Compound, Space group, Case, Theory, Remark, Result
LiYS2, I41/amd, "neutral Y vacancy, 32-atom cell", hybrid DFT (HSE06), doubtful, net spin magnetic moment per cell 3 Bohr magnetons
tetragonal K2TiWN4, I-4, "neutral missing K atom (site 1 of 2), 40 atoms/cell", DFT (r2SCAN), "doubtful: the moment doesn't fit the electron count, so bands are partly filled on this k-mesh", net spin magnetic moment per cell 0.850 Bohr magnetons; max. atomic spin moment m_s 0.055 Bohr magnetons
Pb3SnS4, Amm2, "As substituting for S (next to 3 Pb and 2 Sn), 1 in 12", r²SCAN+rVV10, -, net spin magnetic moment per cell 0.924 Bohr magnetons; max. atomic spin moment m_s 0.135 Bohr magnetons
orthorhombic CsGaH4, Pnma, "neutral missing Ga atom, 48 atoms/cell", r²SCAN+D4, -, net spin magnetic moment per cell 1 Bohr magnetons; max. atomic spin moment m_s 0.015 Bohr magnetons